DFT results

SnGeS₂Se₂ in Cm, (100) biaxial strain, ε = +2% | HSE06+D3 (remark: doubtful) | electron band mass 0.35 m_e